Calculated properties

When the reaction Mg-O + H2O → Mg-OH + H-O of one molecule with one Mg-O bond in MgAl2O4 in non-crystalline form (at one 2.14 Å bond picked for a low product, with the attacked Mg bonded to 5 O, and the leaving O to 2 Al and 2 Mg at angles of 106°, 116° and 130° to the bond, with the molecule beside it, before it reacts) is calculated with r2SCAN+rVV10 (remark: a learned potential made the glass; other bonds change too), the Bader charge on the attacked Mg atom is 1.68 e, the Bader charge on the leaving O atom is -1.65 e, the Bader charge on the O atom of the molecule is -1.43 e and the Bader effective charge of the H atom that undergoes transfer is 0.63 e. When the reaction Mg-O + H2O → Mg-OH + H-O of one molecule with one Mg-O bond in amorphous MgSiO3 (at one 3.04 Å bond picked as typical, with the attacked Mg bonded to 5 O, and the leaving O to 2 Si at angles of 77° and 149° to the bond, with the molecule beside it, before it reacts) is calculated with r2SCAN+rVV10 (remark: a learned potential made the glass; other bonds change too), the Bader charge on the attacked Mg atom is 1.72 e, the Bader charge on the leaving O atom is -1.64 e, the Bader charge on the O atom of the molecule is -1.33 e and the Bader effective charge of the H atom that undergoes transfer is 0.65 e.